DFT results

Compound & Space group & System & Theory & Seebeck coefficient with 10¹⁹ electrons per cm³ at 600 K, with scattering in proportion to the density of states [μV/K] & Seebeck coefficient with 10¹⁹ holes per cm³ at 600 K, with scattering in proportion to the density of states [μV/K] \\
\hline
Lu3Au3Sb4 & I-43d & temperature: 600, doping: 19 & scattering in proportion to the density of states in r2SCAN & -317 & 490 \\
Sr3P14 & P21/c & temperature: 600, bands: hse06, doping: 19 & Boltzmann transport with scattering in proportion to the density of states (r2SCAN's bands fitted to HSE06's, with spin-orbit coupling) & -462 & 513 \\